Simulation summary

Crystal & Method & Remark & Result \\
\hline
81La2O3·19Al2O3 glass & r²SCAN+rVV10 & a learned potential made the glass & mean Born charge (Al) 2.59 e; mean Born charge (La) 4.02 e; mean Born charge (O) -2.50 e \\
Ge50Te12Se38 glass & r²SCAN+rVV10 & a learned potential made the glass & mean Born charge (Ge) 2.13 e; mean Born charge (Se) -2.23 e; mean Born charge (Te) -1.83 e \\
52SnO2·35ZnO·13WO3 glass & r²SCAN+rVV10 & a learned potential made the glass & mean Born charge (O) -2.09 e; mean Born charge (Sn) 4.18 e; mean Born charge (W) 5.77 e; mean Born charge (Zn) 2.30 e \\
amorphous Hf59Ti29Y12 oxide & r²SCAN+rVV10 & a learned potential made the glass & mean Born charge (Hf) 5.08 e; mean Born charge (O) -2.52 e; mean Born charge (Ti) 4.73 e; mean Born charge (Y) 4.08 e \\
amorphous Hf80Al20 oxynitride with 50% N & r²SCAN+rVV10 & a learned potential made the glass & mean Born charge (Al) 2.88 e; mean Born charge (Hf) 4.80 e; mean Born charge (N) -3.18 e; mean Born charge (O) -2.62 e \\
amorphous Ti85Pb15 oxide & r²SCAN+rVV10 & a learned potential made the glass & mean Born charge (O) -2.68 e; mean Born charge (Pb) 3.44 e; mean Born charge (Ti) 5.23 e \\
Si21Sb15Te64 glass & r²SCAN+rVV10 & a learned potential made the glass & mean Born charge (Sb) 2.72 e; mean Born charge (Si) 1.83 e; mean Born charge (Te) -1.22 e \\
13TiO2·87TeO2 glass & r²SCAN+rVV10 & a learned potential made the glass & mean Born charge (O) -2.32 e; mean Born charge (Te) 4.50 e; mean Born charge (Ti) 5.42 e \\
86.5SiO2·8.1Na2O·5.4ZnO glass & r²SCAN+rVV10 & a learned potential made the glass & mean Born charge (Na) 1.10 e; mean Born charge (O) -1.62 e; mean Born charge (Si) 3.17 e; mean Born charge (Zn) 1.86 e \\
amorphous Si70B24Al6 oxynitride with 17% N & r²SCAN+rVV10 & a learned potential made the glass; the cells have voids & mean Born charge (Al) 2.69 e; mean Born charge (B) 2.07 e; mean Born charge (N) -1.93 e; mean Born charge (O) -1.67 e; mean Born charge (Si) 3.24 e \\
Ge27Si5Te21Se47 glass & r²SCAN+rVV10 & a learned potential made the glass & mean Born charge (Ge) 2.25 e; mean Born charge (Se) -1.41 e; mean Born charge (Si) 2.39 e; mean Born charge (Te) -0.42 e \\
amorphous Ti48La32Nb20 oxide & r²SCAN+rVV10 & a learned potential made the glass & mean Born charge (La) 4.48 e; mean Born charge (Nb) 5.90 e; mean Born charge (O) -2.53 e; mean Born charge (Ti) 4.77 e \\
71.7HfO2·15.6Al2O3·12.7ZrO2 glass & r²SCAN+rVV10 & a learned potential made the glass & mean Born charge (Al) 3.04 e; mean Born charge (Hf) 4.88 e; mean Born charge (O) -2.36 e; mean Born charge (Zr) 5.05 e \\
Si0.53Al0.47O1.24N0.35 glass & r²SCAN+rVV10 & a learned potential made the glass & mean Born charge (Al) 2.77 e; mean Born charge (N) -2.12 e; mean Born charge (O) -1.81 e; mean Born charge (Si) 3.19 e \\
87.6SiO2·6.7P2O5·5.6La2O3 glass & r²SCAN+rVV10 & a learned potential made the glass & mean Born charge (La) 3.78 e; mean Born charge (O) -1.67 e; mean Born charge (P) 3.45 e; mean Born charge (Si) 3.26 e \\
amorphous Ge21As20S59 & r²SCAN+rVV10 & a learned potential made the glass & mean Born charge (As) 1.19 e; mean Born charge (Ge) 2.57 e; mean Born charge (S) -1.33 e \\
68.2HfO2·9.1Al2O3·18.2ZrO2·4.5Ta2O5 glass & r²SCAN+rVV10 & a learned potential made the glass & mean Born charge (Al) 3.10 e; mean Born charge (Hf) 4.98 e; mean Born charge (O) -2.43 e; mean Born charge (Ta) 5.92 e; mean Born charge (Zr) 5.03 e \\
47.7Li2O-52.3B2O3 glass (mol%) & r²SCAN+rVV10 & a learned potential made the glass & mean Born charge (B) 2.12 e; mean Born charge (Li) 1.05 e; mean Born charge (O) -1.56 e \\
42HfO2·58TeO2 glass & r²SCAN+rVV10 & a learned potential made the glass & mean Born charge (Hf) 5.12 e; mean Born charge (O) -2.26 e; mean Born charge (Te) 4.05 e \\
50.4In2O3·49.6ZnO glass & r²SCAN+rVV10 & a learned potential made the glass & mean Born charge (In) 3.21 e; mean Born charge (O) -2.13 e; mean Born charge (Zn) 2.14 e \\
65TiO2·27ZrO2·8SiO2 glass & r²SCAN+rVV10 & a learned potential made the glass & mean Born charge (O) -2.55 e; mean Born charge (Si) 3.82 e; mean Born charge (Ti) 5.12 e; mean Born charge (Zr) 5.47 e \\
amorphous Zn58Si30W12 oxide & r²SCAN+rVV10 & a learned potential made the glass & mean Born charge (O) -1.83 e; mean Born charge (Si) 3.28 e; mean Born charge (W) 4.95 e; mean Born charge (Zn) 2.16 e \\
64ZrO2·36SiO2 glass & r²SCAN+rVV10 & a learned potential made the glass & mean Born charge (O) -2.23 e; mean Born charge (Si) 3.59 e; mean Born charge (Zr) 4.94 e \\
Ga29Ge13Se58 glass & r²SCAN+rVV10 & a learned potential made the glass & mean Born charge (Ga) 2.51 e; mean Born charge (Ge) 2.31 e; mean Born charge (Se) -1.76 e \\